| formula | functional | remark | result |
|---|---|---|---|
| Al(CH2CHCH2)(C2H5)2(a) → Al(C2H5)2(a) + CH2CHCH2(a), NiAl(110), Al/Ni termination | optB88-vdW//rev-vdW-DF2 | the same calculation in rev-vdW-DF2 missed its lab check | activation energy from the adsorbed reactant 0.17 eV; Ea,app (from the gas-phase reactant) -1.30 eV |
| freestanding 2H-WS2 (monolayer, 2% biaxial tensile strain) with one S interstitial inside the sheet | HSE06 | the carrier is lower when delocalised; the same atoms are lower as another defect; one charge is never the lowest in HSE06 (negative U); an unsure charge correction; such values missed their lab check | (-/2-) level relative to the valence band maximum 2.19 eV; (-/2-) level's depth below the conduction band minimum -0.32 eV; Fermi-level position of the -1/-2 charge-state transition, with the vacuum level as zero -3.83 eV |